compound; space group; case; theory; remark; result; observed
SnHf2SiO8; Imm2; neutral Hf vacancy (site 2 of 2), 24-atom cell; PBEsol; -; "mean outward shift of the defect site's first shell of neighbours 0.092 Å; largest shift of a host atom 0.185 Å"; -
zinc-blende cadmium sulfide; -; (110) slab, 8.3 Å thick film; PBEsol; -; electron affinity 4.33 eV; CdS (P63mc): electron affinity = 4.5 eV (n-type)
Ga₂In₆Se₅S₃; #156; lead substituting for indium (site 4 of 6), x_Pb = 5.56%; PBE+D3(BJ); -; "computed widest gap near the Fermi level 0.242 eV; computed gap between filled and empty levels 0.000 eV"; -
TiZrHf₂N₄; #10; neutral missing titanium atom, supercell of 32 atoms; r²SCAN; -; density of states within about 0.4 eV of the Fermi level 0.286 states/eV per atom; -
PtIrGeSi; #31; -; r²SCAN; -; volume 15.3 Å³/atom; -
Mo (molybdenum); #229; (110) slab, 11.0 Å thick film; LDA; -; "mean distance to the nearest neighbour 2.623 Å; distance between the film's outermost nuclei 8.604 Å; shortest distance between two atoms 2.605 Å"; -
GaInAsSb; #160; (112̄0) slab, 4.4 Å thick film; PBE; -; "mean distance to the nearest neighbour 2.559 Å; distance between the film's outermost nuclei 3.184 Å; shortest distance between two atoms 2.439 Å"; -
α-lead(II) oxide; -; 2D form, 2 ML; rev-vdW-DF2; -; electron affinity 2.48 eV; -
ZrRuSi; P-62m; -; PBE; -; density of states within about 0.4 eV of the Fermi level 0.477 states/eV per atom; -
NiCo₂Ir; #156; -; PBE; doubtful: it includes the strain energy of another functional's geometry; formation energy 0.07 eV/atom; -
Ta (tantalum); -; film with its surfaces parallel to the (001) planes, ~13 Å thick, outermost Ta replaced by Ag; PBEsol; -; density of states within about 0.2 eV of the Fermi level 0.916 states/eV per atom; -
Ti₄CN₃; #12; (010) slab, 4.5 Å thick film; PET-OMat-S (machine-learned potential); -; surface energy 3.02 J/m2; -
zinc-blende mercury selenide; #216; -; Stillinger-Weber (force field); -; highest zone-centre vibration of the computed cell 216.3 cm⁻¹; -
B1 germanium carbide; -; -; LDA; doubtful: it includes the strain energy of another functional's geometry; formation energy 1.19 eV/atom; -
PdPtSi; #119; neutral oxygen interstitial defect, (001) biaxial strain ε = +3%, 24-atom cell, relative to the pure elements; PBEsol; -; formation energy 0.14 eV; -
Pd₃SnCd₄Li₈; #221; -; PBEsol; -; volume 15.5 Å³/atom; -